DFT-PBEsol gives a Fe5Co6Al(001) slab (Immm, no. 71) (6.0 Å thick) a magnetic moment of 1.89 Bohr magnetons per atom.
r2SCAN+rVV10 gives an Y2NiF8(110) slab (C2/m, no. 12) (5.5 Å thick) a magnetic moment of 0.18 Bohr magnetons per atom.